Within SevenNet-l3i5 (machine-learned potential), orthorhombic ordered Sr$_{0.5}$Ca$_{0.5}$IrO$_3$ [#38] (1 + 1 superlattice) is found to have a ΔE$_f$ of -1.65 eV per atom.

hexagonal manganese(II) selenide [#194] was studied in RPA@PBEsol (remark: not the ground state; doubtful: it includes the strain energy of another functional's geometry), where its ΔE$_f$ equals -0.55 eV per atom. When MnSe (α, Fm-3m) is measured, the formation enthalpy is -174.2 kJ/mol (298.15 K, weighted average of high-temperature measurements, vapour pressure and emf).

monoclinic ordered Ba$_{0.5}$Ca$_{0.5}$ZnBiH [#6] (2 + 2 superlattice) was studied in DFT-PBEsol, where its ΔE$_f$ equals -0.52 eV per atom.

Within DFT (r2SCAN), tetragonal Au$_2$NiRu [#99] (remark: doubtful: the cells may be in different spin or electronic states, so their differences needn't come from the stated change) is found to have a ΔE$_f$ of 0.21 eV per atom.

tetragonal aluminium telluride [#109] was studied in DFT (r2SCAN), where its ΔE$_f$ equals -0.54 eV per atom. In the lab, Al2Te3 (phase not stated) shows a formation enthalpy of -319 kJ/mol, or -0.6612 eV/atom.

Within PBEsol+D3, RbCuC2 [P4/mmm] is found to have a ΔE$_f$ of 0.49 eV per atom.

SrLaCo [Cmcm] was studied in BEEF-vdW, where its ΔE$_f$ equals -0.01 eV per atom.

Within PET-OMAD-S (machine-learned potential), orthorhombic Ge$_2$PtY [#63] is found to have a ΔE$_f$ of -0.87 eV per atom.

triclinic AsBiGe$_2$P$_2$Sn$_2$Zn$_2$ [#1] (1 + 1 superlattice) was studied in rSCAN (remark: doubtful: it includes the strain energy of another functional's geometry), where its ΔE$_f$ equals 0.04 eV per atom.

tetragonal aluminum monoselenide [#139] was studied in hybrid DFT (HSE06), where its ΔE$_f$ equals -0.65 eV per atom.

Within PET-OMAD-S (machine-learned potential), BaMgPb [Pnma] is found to have a ΔE$_f$ of -0.50 eV per atom.

Mg4RhNi2Ag [R-3m] was studied in DFT-PBEsol, where its ΔE$_f$ equals -0.20 eV per atom.

Within RPA@r2SCAN, hexagonal Fe$_3$Ir [#194] (remark: doubtful: a missing or small moment may come from starting with too little spin, or none) is found to have a ΔE$_f$ of 0.03 eV per atom.

tetragonal Hf$_4$SnZn [#123] (1 + 1 superlattice) was studied in DFT (LDA), where its ΔE$_f$ equals -0.20 eV per atom.

Within DFT (r2SCAN), tetragonal BPt$_2$ [#123] is found to have a ΔE$_f$ of -0.11 eV per atom.

Mo2CoPt [I4/mmm] was studied in BEEF-vdW, where its ΔE$_f$ equals -0.10 eV per atom.

Within hybrid DFT (HSE06), orthorhombic Ta$_4$VW [#47] (1 + 1 superlattice) is found to have a ΔE$_f$ of -0.02 eV per atom.

Within optB86b-vdW, 4Hb-tantalum(IV) sulfide (remark: doubtful: it includes the strain energy of another functional's geometry) is found to have a ΔE$_f$ of -1.22 eV per atom. In the lab, TaS2 (phase not stated) shows a formation enthalpy of -84.6 kcal/mol (298 K).

Within SevenNet-l3i5 (machine-learned potential), tetragonal Al$_2$CoFe$_3$In$_2$ [#99] (2 + 2 superlattice) is found to have a ΔE$_f$ of -0.13 eV per atom.

Within hybrid DFT (HSE06), tetragonal NiPtTi$_4$ [#129] (2 + 2 superlattice) is found to have a ΔE$_f$ of -0.52 eV per atom.

Within DFT (r2SCAN), rhombohedral Hf$_3$Nb$_3$Si$_2$ [#148] (2 + 2 superlattice) is found to have a ΔE$_f$ of -0.33 eV per atom.

trigonal BaHMgP [#156] was studied in DFT (r2SCAN), where its ΔE$_f$ equals -0.96 eV per atom.

Within DFT (r2SCAN), tetragonal NiZn$_3$ [#139] is found to have a ΔE$_f$ of -0.17 eV per atom.

tetragonal AuCu$_2$GaS$_2$Se$_2$ [#111] (2 + 2 superlattice) was studied in DFT-PBEsol, where its ΔE$_f$ equals -0.27 eV per atom.